Simulation summary

Crystal; Space group; System; Theory; Remark; Energy of substitution [eV]
rutile VO2; P4_2/mnm; La-for-vanadium substitution, on 1 of 8 sublattice sites; r2SCAN-L; doubtful: it includes the strain energy of another functional's geometry; -0.73
intermetallic TaIr3Al2; P4/mmm; Ga-for-Al substitution, on 1 of 8 sublattice sites; r2SCAN; -; 1.15
barium palladium aluminum silicide (BaPdAlSi2); I-4m2; La-for-Ba substitution, on 1 of 5 sublattice sites; TM; doubtful: it includes the strain energy of another functional's geometry; -1.36
CuInSi2O6; R3; Cd substituting for Cu, 1 in 4; PBEsol; -; 0.34
Cs3HSe2O8; C2/m; Rb-for-Cs substitution (9-fold site), on 1 of 6 sublattice sites; PBEsol+D3(BJ); doubtful: it includes the strain energy of another functional's geometry; 0.31
intermetallic Pd7Cu4Ga; P-3m1; Rh-for-Pd substitution (next to 6 Cu and 8 Pd), on 1 of 21 sublattice sites; r2SCAN; -; 0.81
intermetallic TiNb2Al2; P4/mbm; Hf-for-Ti substitution, on 1 of 6 sublattice sites; LDA; doubtful: it includes the strain energy of another functional's geometry; -0.23
V2Al3; P4/m; Ge substituting for Al (next to 6 Al and 6 V), 1 in 18; LDA; doubtful: it includes the strain energy of another functional's geometry; 0.15
Ba2WO3F4; Cc; As-for-O substitution (site 3 of 3), on 1 of 12 sublattice sites; WC; doubtful: it includes the strain energy of another functional's geometry; 7.20
Rb3WO3F3; R3; S substituting for O, 1 in 9; HSE06; -; 2.41
intermetallic Mn3Co; P6_3/mmc; Ni-for-Mn substitution, on 1 of 18 sublattice sites; mBEEF; doubtful: it includes the strain energy of another functional's geometry; -0.38
spinel Mg2VO4; -; Li-for-vanadium substitution, on 1 of 4 sublattice sites; r2SCAN; -; 3.29
intermetallic TaCo2Al; Fm-3m; Li-for-Al substitution, on 1 of 8 sublattice sites; r2SCAN+rVV10; -; 2.29
Bi2Si3O9; P6_3/m; Br-for-O substitution (next to 2 Si), on 1 of 18 sublattice sites; SevenNet-0 (machine-learned potential); -; 4.40
indium aluminum antimonide (InAl5Sb6); P3m1; Ge-for-In substitution, on 1 of 4 sublattice sites; SevenNet-l3i5 (machine-learned potential); -; 0.60
TaNb2N3; P21/m; H substituting for N (next to 2 Nb and 4 Ta), 1 in 12; PET-OMat-S (machine-learned potential); -; 2.23